We ran PBEsol on CoMn2TaO6 (space group P1, no. 1) and found that its calculated Eg is 0.00 eV.